r2SCAN on HSE06 geometries predicts that a Be-vacancy complex in cubic diamond (carbon) (charge +1, spin 1/2, about Cs symmetry, nucleus: Be with 6 C at 1.95 to 2.07 Å, part of the defect, 2.03 Å from the atom with the most spin) (remark: may not be the lowest state of this charge) has an isotropic ⁹Be hyperfine coupling a of 5.49 MHz, an axial ⁹Be hyperfine coupling b (A∥ = a + 2b) of -2.92 MHz, a quadrupole coupling eQVzz/h of ⁹Be of 1.14 MHz and a net spin on the atom (in its Voronoi cell) of 0.114 electrons. DD-PBE0 on HSE06 geometries predicts that a complex of Be replacing Al and C replacing N in 2H-aluminum nitride (charge -1, spin 1/2, about C3v symmetry, nucleus: Be with 3 N at 1.77 Å, part of the defect, 2.2 Å from the atom with the most spin) has an isotropic ⁹Be hyperfine coupling a of -2.22 MHz, an axial ⁹Be hyperfine coupling b (A∥ = a + 2b) of -2.23 MHz, a quadrupole coupling eQVzz/h of ⁹Be of 1.35 MHz and a net spin on the atom (in its Voronoi cell) of 0.093 electrons.